- SrBaZr2O6 (Pmm2): HSE06@PBE calculated band gap 5.13 eV
- B-Ta2O5 (C2/c), +2.25% shear strain between [001] and [010]: r²SCAN hole mass (harmonic mean over directions) 3.969 m_e, energy relative to the unstrained cell 2.685 meV/atom, shear stress 3.164 GPa